DFT results

r²SCAN+rVV10 predicts that P-6m2 WN(0001) on Pnma SrZnO2(001) (remark: this method failed a lab check: work of separation) has an interfacial work of separation of 3.01 J/m^2. r²SCAN+rVV10 gives the tetragonal TiAlN2(001) [rock salt (100)]/tetragonal SnO(001) interface a shortest nearest-neighbor distance across the interface of 2.45 Å and a potential step due to the interface dipole of -2.57 eV. r²SCAN gives the Al2O3/Zr3Pt interface (remark: a learned potential made the glass) a vacuum work function of the separated metal slab of 3.412 eV and an unrelaxed W_sep of 3.340 J/m^2. a dielectric-dependent hybrid + SOC predicts that the SrSnO3/BiScO3 heterojunction (substrate: SrSnO3(001)) has a band offset VBM(SrSnO3) − VBM(BiScO3) of -1.360 eV, a calculated E_g(SrSnO3) of 4.281 eV and a calculated E_g(BiScO3) of 3.468 eV. r²SCAN gives GaN(10-10) contacted by Ti3Ir a specific interface energy γ_i of -0.13 J/m^2. r²SCAN predicts that Ge substituting for Si at the ZrSi2(010)/Si(001) interface (1.69·10¹⁴ at./cm²) (remark: an idealized interface; this method failed its lab check) has an n-type Schottky barrier height of 0.23 eV and a p-type SBH of 0.55 eV. r²SCAN gives amorphous SiO2/largely crystalline HfO2 with an oxide layer of 75% In and 25% Ta (remark: a learned potential made the glass) a ΔV_th of -0.159 V, an extra thickness of 2.647 Å and a formation energy per cation from the crystalline oxide of 0.359 eV. r²SCAN with HSE06 band edges gives V3B2 on diamond(111) (remark: this method failed its lab check) an n-type Schottky barrier of 3.86 eV and a p-type Schottky barrier of 1.44 eV.